We ran HSE06 hybrid DFT on Hf-site Mg in o-HfO$_2$ (Pca2$_1$) (charge -1, spin 1/2, about C1 symmetry, nucleus: O with 3 Hf at 2.05 to 2.15 Å, 2.76 Å from the atom with the most spin) (remark: this charge is never the stable one; the electron may be partly the host's own) and found that its site-projected net spin of p character (PAW sphere) is 0.021 electrons.

When Zr on Y's site next to a vacancy of O in cubic Y2O3 (Ia-3) (charge 0, spin 1/2, on the Y site with 6 O at a mean 2.28 Å, about C1 symmetry, nucleus: O with 4 Y at 2.23 to 2.30 Å, 4.28 Å from the atom with the most spin) is calculated with HSE06 hybrid DFT, the site-projected net spin of p character (PAW sphere) is 0.010 electrons.

When Al-site La neighboring Al-site Ge in α-Al$_2$O$_3$ (R$\bar{3}$c) (charge +2, spin 1/2, about C1 symmetry, nucleus: O with 4 Al at 1.84 to 1.98 Å, 2.74 Å from the atom with the most spin) is calculated with HSE06 hybrid DFT, the site-projected net spin of p character (PAW sphere) is 0.023 electrons.

When Ti-site Co in anatase TiO$_2$ (I4$_1$/amd) (charge 0, spin 1/2, about C2v symmetry, nucleus: O with 1 Co at 1.77 Å and 2 Ti at 2.00 Å, 1.77 Å from the atom with the most spin) is calculated with HSE06 hybrid DFT (remark: a lower, rearranged state exists), the site-projected net spin of p character (PAW sphere) is 0.108 electrons.